First-principles data

Calculations on NbBiSr2O6 (#25) with PBEsol yield a ΔE_f of -2.5 eV/atom.